First-principles data

(010) orthorhombic Y₃GaSe₂ surface (Immm), 5.7 Å thick
functional: DFT (PBEsol)
surface formation energy: 0.77 J m-2

(100) tetragonal vanadium phosphide surface (I4₁md), 14.1 Å thick
functional: CHGNet 0.3.0 (machine-learned potential)
surface formation energy: 1.59 J m-2

Pt4Cu5 (I4/mmm), (001) surface, 5.7 Å film
functional: MEAM (force field)
surface formation energy: 1.86 J m-2

(110) tetragonal Hf₅Fe₄Cu surface (P4/mmm), 8.7 Å thick
functional: HISS
remark: doubtful: it includes the strain energy of another functional's geometry
surface formation energy: 1.47 J m-2

Ta2AuAl (P4mm), (110) surface, 10.1 Å film
functional: MACE-MPA-0 (machine-learned potential)
surface formation energy: 1.80 J m-2

(10-10) hexagonal BeZn₂STe₂ surface (P6₃mc), 3.5 Å thick
functional: hybrid DFT (HSE06)
surface formation energy: 0.19 J m-2

CuAl4 (R-3m), (10-11) surface, 7.3 Å film
functional: DFT (LDA)
remark: doubtful: it includes the strain energy of another functional's geometry
surface formation energy: 1.06 J m-2

(110) tetragonal NbRu₂Fe surface (P4/mmm), 6.6 Å thick
functional: DFT (LDA)
remark: doubtful: it includes the strain energy of another functional's geometry
surface formation energy: 2.60 J m-2